Relaxed structures from a DFT study of the reaction Ni(Me-amd)2* → Ni(CH3NC(CH3)NCH2)(Me-amd)* + H* on Ni/Si-terminated NiSi(111) precovered with 2.6 N(CH3)2 per nm²

They can include metastable forms and reference structures, such as a clean host or a free molecule. Learned potentials proposed many of the starting structures, and made any amorphous part.

A slab (C8H24N4Ni56Si64), relaxed in rev-vdW-DF2 with the first 68 atoms held:
156
Lattice="12.7812 0 0 -2.3901 12.0786 0 0 0 27.5" pbc="T T F"
Si 12.391 1.375 6
Si 5.402 4.395 6
Si 11.195 7.415 6
Si 4.207 10.434 6
Ni 7.761 0.351 6.214
Ni 0.773 3.371 6.214
Ni 6.566 6.391 6.214
Ni -0.422 9.41 6.214
Si 2.795 2.331 6.349
Si 8.588 5.351 6.349
Si 1.6 8.37 6.349
Si 7.393 11.39 6.349
Si 8.068 2.721 6.425
Si 1.08 5.741 6.425
Si 6.873 8.76 6.425
Si -0.115 11.78 6.425
Ni 10.09 1.681 6.56
Ni 3.102 4.701 6.56
Ni 8.895 7.721 6.56
Ni 1.907 10.74 6.56
Si 5.46 0.657 6.774
Si 11.253 3.677 6.774
Si 4.265 6.697 6.774
Si 10.058 9.716 6.774
Ni 4.741 2.824 7.511
Ni 10.534 5.844 7.511
Ni 3.546 8.863 7.511
Ni 9.339 11.883 7.511
Ni 1.213 1.257 7.78
Ni 7.007 4.277 7.78
Ni 0.018 7.296 7.78
Ni 5.811 10.316 7.78
Si 7.483 0.404 8.517
Si 0.494 3.424 8.517
Si 6.288 6.443 8.517
Si -0.701 9.463 8.517
Ni 8.646 2.4 8.731
Ni 1.658 5.42 8.731
Ni 7.451 8.439 8.731
Ni 0.463 11.459 8.731
Si 10.668 1.36 8.866
Si 3.16 1.75 8.942
Si 3.68 4.379 8.866
Si 8.953 4.77 8.942
Si 9.473 7.399 8.866
Si 1.965 7.789 8.942
Si 2.485 10.419 8.866
Si 7.758 10.809 8.942
Ni 5.182 0.71 9.077
Ni 10.975 3.73 9.077
Ni 3.987 6.749 9.077
Ni 9.78 9.769 9.077
Si 6.345 2.706 9.291
Si -0.643 5.725 9.291
Si 5.15 8.745 9.291
Si -1.838 11.765 9.291
Ni -0.167 1.853 10.028
Ni 5.627 4.873 10.028
Ni -1.362 7.892 10.028
Ni 4.432 10.912 10.028
Ni 9.087 0.286 10.296
Ni 2.099 3.305 10.296
Ni 7.892 6.325 10.296
Ni 0.903 9.345 10.296
Si 8.368 2.453 11.033
Si 1.38 5.472 11.033
Si 7.173 8.492 11.033
Si 0.185 11.512 11.033
Ni 3.732 1.428 11.218
Ni 9.537 4.44 11.233
Ni 2.535 7.482 11.198
Ni 8.34 10.504 11.26
Si 5.774 0.388 11.415
Si 11.026 0.805 11.438
Si 11.554 3.391 11.445
Si 4.539 6.398 11.41
Si 9.845 6.801 11.43
Si 10.375 9.436 11.415
Si 2.844 9.85 11.447
Si 4.03 3.797 11.494
Ni 6.06 2.747 11.576
Ni -0.903 5.754 11.585
Ni 4.855 8.773 11.573
Ni -2.118 11.798 11.566
Si 1.433 1.749 11.786
Si 7.236 4.746 11.786
Si 0.234 7.77 11.786
Si 6.033 10.777 11.76
Ni 6.489 6.917 12.524
Ni 7.707 0.901 12.65
Ni -0.474 9.969 12.665
Ni 0.583 3.974 12.789
Ni 2.93 5.382 12.839
Ni 8.737 8.323 12.819
Ni 1.759 11.399 12.819
Ni 9.956 2.323 12.882
Si 2.256 7.509 13.518
Ni 11.496 0.364 13.614
Si 3.4 1.354 13.611
Si 9.198 4.37 13.595
Ni 10.286 6.453 13.643
Si 7.969 10.37 13.617
Ni 4.522 3.489 13.725
Ni 3.331 9.534 13.666
Si 6.486 2.404 13.923
Si 5.238 8.36 13.945
Si 10.649 8.853 13.95
Ni 5.646 10.623 13.925
Si -1.696 11.465 13.907
Si 3.701 11.868 13.947
Ni 1.031 1.635 13.957
Ni 6.842 4.655 13.979
Si 4.9 5.875 14.011
Ni -0.122 7.744 13.999
Si -0.55 5.453 14.103
Si 2.33 3.514 14.204
Si 9.328 0.527 14.308
Si 11.745 2.628 14.27
Si 8.08 6.55 14.252
Si 1.156 9.702 14.363
H 2.095 5.914 15.581
N 0.016 6.372 15.613
H 9.398 3.311 15.89
N 9.158 0.509 16.049
N 11.5 3.06 15.964
N 1.082 9.988 16.086
H 7.18 1.251 16.193
H 10.782 6.712 16.209
C 1.313 6.213 16.29
H -1.013 10.187 16.263
H 8.724 11.829 16.304
H 3.148 9.663 16.373
H 0.743 2.708 16.462
C 10.238 3.417 16.591
C -0.992 6.694 16.646
C 7.959 0.796 16.819
H 1.604 7.174 16.75
C -0.091 10.485 16.785
C 2.3 10.161 16.866
H -0.085 11.591 16.871
C 7.795 11.966 16.876
C -0.228 2.867 16.951
H 10.244 4.454 16.969
H 2.562 11.233 16.985
H 1.244 5.449 17.083
H -0.772 7.685 17.076
H 7.461 10.979 17.253
H 5.153 11.954 17.271
H 10.039 2.75 17.449
H -0.957 5.946 17.458
H 8.187 1.502 17.641
H 12.342 1.986 17.589
H -0.145 3.746 17.617
H 10.407 0.525 17.752
H -0.128 10.066 17.808
H 2.167 9.73 17.875
